DFT results

With r²SCAN+rVV10, we obtain for the reaction Mo(CO)6 → MoC6O6(NH2)* (in which the surface's Si-N bond parts, with what it took from the surface in brackets) at a full inhibitor layer of methanesulfonic acid (bound by MeSO3H + NH2* → CH3SO3* + NH3; 3.4 per nm²) on amorphous Si₃N₄ surface with 4.3 NH₂ nm⁻² and 4.3 NH nm⁻² (1.16 nm² supercell) (remark: an unconfirmed saddle; one patch of a glass that a learned potential made; the slab has a lower form) a d(O–Si) of the reacting pair at the TS of 2.24 Å, a d(C–N) of the reacting pair at the TS of 1.48 Å and a d(Si–N) of the reacting pair at the TS of 1.92 Å.